| compound | symmetry | system | functional | remark | isotropic ²⁷Al hyperfine coupling a [MHz] | axial ²⁷Al hyperfine coupling b (A∥ = a + 2b) [MHz] |
|---|---|---|---|---|---|---|
| wurtzite AlN | P63mc | Be on Al's site next to C on N's site, charge -1, spin 1/2, about C3v symmetry, nucleus: Al with 4 N at 1.89 to 1.93 Å, 2.94 Å from the atom with the most spin | DD-PBE0 on HSE06 geometries | the isotropic part lacks core polarization | -1.31 | 0.46 |
| sapphire (Al2O3) | - | Y-C pair (Y_Al–C_Al), charge +2, spin 1/2, about C1 symmetry, nucleus: Al with 5 O at 1.80 to 1.95 Å, 1.85 Å from the atom with the most spin | DD-PBE0 on HSE06 geometries | the isotropic part lacks core polarization | -18.3 | 0.95 |
| C | Fd-3m | Al on C's site next to Be on C's site, charge +1, spin 1, about C3v symmetry, nucleus: Al with 1 Be at 1.94 Å and 6 C at 1.96 to 2.14 Å, part of the defect, 1.96 Å from the atom with the most spin | HSE | the isotropic part lacks core polarization | -73.5 | -5.21 |